## w-aluminum nitride, nearest-neighbor Zr_Al–S_N pair, charge 0, spin 1, about C3v symmetry, nucleus: N with 3 Al at 1.83 to 1.87 Å and 1 Zr at 2.12 Å, 2.12 Å from the atom with the most spin, mean of 3 alike
HSE results
isotropic ¹⁴N hyperfine coupling a: -1.16 MHz
axial ¹⁴N hyperfine coupling b (A∥ = a + 2b): 1.21 MHz
quadrupole coupling eQVzz/h of ¹⁴N: -0.96 MHz
field-gradient asymmetry η: 0.26
net spin on the atom (in its Voronoi cell): 0.066 electrons
net s spin on the atom (in its PAW sphere): -0.001 electrons